DFT-PBEsol predicts that a slab cut parallel to the (110) plane of FeAl (iron monoaluminide) (around 8 angstroms thick, outermost aluminum swapped out for cobalt) has a DOS within ~0.2 eV of EF of 1.189 states/eV per atom, a spin polarization near EF of -58.04 % and a max. atomic spin moment ms of 2.570 Bohr magnetons.
PBE+D3(BJ) gives a sheet of TiSSe (space group P3m1) (3 layers) a DOS within ~0.2 eV of EF of 0.233 states/eV per atom.
r2SCAN+rVV10 predicts that hcp technetium (10-10) (11.8 Å thick) has a DOS within ~0.2 eV of EF of 0.896 states/eV per atom.
DFT-PBE predicts that CuTiO2 (11-20) (space group R-3m, rhombohedral) (4.4 Å thick) has a DOS within ~0.2 eV of EF of 0.331 states/eV per atom.